Computed values

Calculations on an H atom in an interstitial position near the boundary between monoclinic ZrO2(001) and amorphous SiO2 (0.9 Å into the amorphous SiO2 from interface 1, bonded to 1 O at charge +1, bonded to 1 Si at charge -1) with HSE (remark: one site in one model; one charge is only metastable; the H stays a proton, with its electrons on the stack's own atoms; its depth differs with its charge; this method missed its lab check; includes rebonding) yield a vertical 0→+1 transition level above the VBM of monoclinic ZrO2 of 3.75 eV, a relaxation energy after the vertical transition from charge 0 to +1 of 1.70 eV and a configuration coordinate displacement ΔQ for the +1/0 transition of 13.8 amu^½ Å.